crystal & symmetry & theory & result \\
\hline
Rh$_3$Zn$_5$ & I4/mmm, No. 139 & DFT-r2SCAN & interband contribution to ε$_2$ at 0.5 eV 38; interband contribution to ε$_2$ at 0.75 eV 28; interband contribution to ε$_2$ at 1 eV 26; interband contribution to ε$_2$ at 1.25 eV 26; interband contribution to ε$_2$ at 1.5 eV 27; interband contribution to ε$_2$ at 2 eV 17 \\
Mg$_3$Rh$_4$Ta & Pmmm, No. 47 & DFT-r2SCAN & interband contribution to ε$_2$ at 0.5 eV 44; interband contribution to ε$_2$ at 0.75 eV 48; interband contribution to ε$_2$ at 1 eV 29; interband contribution to ε$_2$ at 1.25 eV 27; interband contribution to ε$_2$ at 1.5 eV 27; interband contribution to ε$_2$ at 2 eV 21 \\
NbMoGaC & P63mc & DFT-r2SCAN & interband contribution to ε$_2$ at 3 eV 20; interband contribution to ε$_2$ at 5 eV 9.6 \\
ordered BaIn$_{0.5}$Ga$_{1.5}$Al$_2$ & P$\bar{4}$m2, No. 115 & DFT-r2SCAN & interband contribution to ε$_2$ at 0.5 eV 37; interband contribution to ε$_2$ at 0.75 eV 31; interband contribution to ε$_2$ at 1 eV 24; interband contribution to ε$_2$ at 1.25 eV 22; interband contribution to ε$_2$ at 1.5 eV 24; interband contribution to ε$_2$ at 2 eV 29 \\
Ge$_2$MgNi$_3$ & P6$_3$/mmc, No. 194 & DFT-r2SCAN & interband contribution to ε$_2$ at 0.5 eV 46; interband contribution to ε$_2$ at 0.75 eV 31; interband contribution to ε$_2$ at 1 eV 25; interband contribution to ε$_2$ at 1.25 eV 26; interband contribution to ε$_2$ at 1.5 eV 19; interband contribution to ε$_2$ at 2 eV 15 \\
Ta2MnFe3 & P63/mmc & DFT-r2SCAN & interband contribution to ε$_2$ at 0.5 eV 94; interband contribution to ε$_2$ at 0.75 eV 78; interband contribution to ε$_2$ at 1 eV 59; interband contribution to ε$_2$ at 1.25 eV 49; interband contribution to ε$_2$ at 1.5 eV 37; interband contribution to ε$_2$ at 2 eV 31 \\
AuGaPd$_2$ & P4/mmm, No. 123 & DFT-r2SCAN & interband contribution to ε$_2$ at 3 eV 7.9; interband contribution to ε$_2$ at 5 eV 5.4 \\
Hf2RhCu3 & P4mm & DFT-r2SCAN & interband contribution to ε$_2$ at 3 eV 19; interband contribution to ε$_2$ at 5 eV 12 \\
CuNi$_3$Zn$_2$ & P4/mmm, No. 123 & DFT-r2SCAN & interband contribution to ε$_2$ at 0.5 eV 50; interband contribution to ε$_2$ at 0.75 eV 43; interband contribution to ε$_2$ at 1 eV 39; interband contribution to ε$_2$ at 1.25 eV 36; interband contribution to ε$_2$ at 1.5 eV 25; interband contribution to ε$_2$ at 2 eV 15 \\
Al$_2$InLa$_3$ & P$\bar{3}$m1, No. 164 & DFT-r2SCAN & interband contribution to ε$_2$ at 0.5 eV 7.3; interband contribution to ε$_2$ at 0.75 eV 25; interband contribution to ε$_2$ at 1 eV 46; interband contribution to ε$_2$ at 1.25 eV 52; interband contribution to ε$_2$ at 1.5 eV 42; interband contribution to ε$_2$ at 2 eV 20 \\
Dy$_6$FeTe$_2$ & P$\bar{6}$2m, No. 189 & r2SCAN+rVV10 & interband contribution to ε$_2$ at 3 eV 10; interband contribution to ε$_2$ at 5 eV 7.5 \\
Zr3Pd12Ag & P4/mmm & DFT-r2SCAN & interband contribution to ε$_2$ at 3 eV 17; interband contribution to ε$_2$ at 5 eV 7.9 \\
AgCaCu & P2$_1$/c, No. 14 & DFT-r2SCAN & interband contribution to ε$_2$ at 0.5 eV 74; interband contribution to ε$_2$ at 0.75 eV 51; interband contribution to ε$_2$ at 1 eV 34; interband contribution to ε$_2$ at 1.25 eV 23; interband contribution to ε$_2$ at 1.5 eV 17; interband contribution to ε$_2$ at 2 eV 10 \\
PdRh$_2$Sc$_3$ & P4/mmm, No. 123 & DFT-r2SCAN & interband contribution to ε$_2$ at 0.5 eV 103; interband contribution to ε$_2$ at 0.75 eV 49; interband contribution to ε$_2$ at 1 eV 21; interband contribution to ε$_2$ at 1.25 eV 15; interband contribution to ε$_2$ at 1.5 eV 13; interband contribution to ε$_2$ at 2 eV 9.1 \\
La2PdPtZn4 & Amm2 & DFT-r2SCAN & interband contribution to ε$_2$ at 3 eV 11; interband contribution to ε$_2$ at 5 eV 6.3 \\
Ca$_3$Ga$_4$Pd$_2$ & C2/m, No. 12 & DFT-r2SCAN & interband contribution to ε$_2$ at 0.5 eV 71; interband contribution to ε$_2$ at 0.75 eV 50; interband contribution to ε$_2$ at 1 eV 43; interband contribution to ε$_2$ at 1.25 eV 29; interband contribution to ε$_2$ at 1.5 eV 23; interband contribution to ε$_2$ at 2 eV 15 \\
Y4MgRu2Zn & R-3m & DFT-r2SCAN & interband contribution to ε$_2$ at 3 eV 12; interband contribution to ε$_2$ at 5 eV 8.5 \\
CrPt2Au & P4/mmm & DFT-r2SCAN & interband contribution to ε$_2$ at 0.5 eV 66; interband contribution to ε$_2$ at 0.75 eV 46; interband contribution to ε$_2$ at 1 eV 27; interband contribution to ε$_2$ at 1.25 eV 23; interband contribution to ε$_2$ at 1.5 eV 20; interband contribution to ε$_2$ at 2 eV 33 \\
TiMo2 & I4/mmm & DFT-r2SCAN & interband contribution to ε$_2$ at 3 eV 21; interband contribution to ε$_2$ at 5 eV 15 \\
CrNiIr2 & Pmmm & DFT-r2SCAN & interband contribution to ε$_2$ at 0.5 eV 144; interband contribution to ε$_2$ at 0.75 eV 93; interband contribution to ε$_2$ at 1 eV 68; interband contribution to ε$_2$ at 1.25 eV 56; interband contribution to ε$_2$ at 1.5 eV 46; interband contribution to ε$_2$ at 2 eV 34 \\
BiCuS & Pnma, No. 62 & DFT-r2SCAN & interband contribution to ε$_2$ at 3 eV 14; interband contribution to ε$_2$ at 5 eV 9.0 \\
AgBPt$_3$ & C2/m, No. 12 & DFT-r2SCAN & interband contribution to ε$_2$ at 0.5 eV 55; interband contribution to ε$_2$ at 0.75 eV 51; interband contribution to ε$_2$ at 1 eV 44; interband contribution to ε$_2$ at 1.25 eV 31; interband contribution to ε$_2$ at 1.5 eV 20; interband contribution to ε$_2$ at 2 eV 16 \\
LaY5P6 & C2/m & DFT-r2SCAN & interband contribution to ε$_2$ at 0.5 eV 0.29; interband contribution to ε$_2$ at 0.75 eV 4.8; interband contribution to ε$_2$ at 1 eV 9.1; interband contribution to ε$_2$ at 1.25 eV 9.5; interband contribution to ε$_2$ at 1.5 eV 9.8; interband contribution to ε$_2$ at 2 eV 9.6 \\
AgBa$_2$Ge$_2$Si & Fmmm, No. 69 & DFT-r2SCAN & interband contribution to ε$_2$ at 3 eV 12; interband contribution to ε$_2$ at 5 eV 7.2 \\